DFT results

- fluorinated monoclinic HfO2(-111), with 18.3 F per nm², surface Hf atom (bonded to 4 O and 4 F; 2.4 Å below the adsorbate-free surface's top heavy atom; one of 3 alike) beside intact adsorbed SiMe3(NMe2), coverage 0.76 per nm²: r2SCAN ΔSCF on r2SCAN+rVV10 geometries (remark: its lab check passed, but had no case like this; the surface is metastable, as it has a lower form; its calibration, in a metal, may not carry over; a bond of the surface opens; less sure for a transition metal in a compound) Hf 4f7/2 binding energy (referenced to the vacuum level of the adsorbate-free surface, calibrated to one measured line) 24.68 eV